DFT results

HSE06 on r²SCAN geometries predicts that an O atom (bonded to 2 In and 1 Zn at 1.99 to 2.05 Å) in low-density non-crystalline InGaZnO4 (mass density 5.24 g/cm³) (defect-free, melt-quenched sample 1) (remark: such values missed their lab check; a learned potential made the glass) has a ¹⁷O quadrupolar coupling constant C_Q of 5.25 MHz. LAK on r²SCAN geometries gives an O atom (bonded to 2 In and 2 Ga; to 1 In and 2 Ga without the defect; 3.02 Å from the defect) at an O vacancy holding one H (charge -1; as H on metal; the missing O was bonded to 1 In, 1 Ga and 2 Zn; nearest metals In at 1.8 Å, Zn at 2.0 Å, Zn at 2.3 Å, Ga at 2.7 Å and Ga at 3.5 Å) in a-In–Ga–Zn–O with cation ratio In:Ga:Zn = 2:1:1 (remark: such values missed their lab check; a learned potential made the glass; it may ionize in a larger cell; metals trap two of the electrons, and in HSE06 such forms are almost never as stable as charge +1) a ¹⁷O quadrupolar coupling constant C_Q of 3.27 MHz.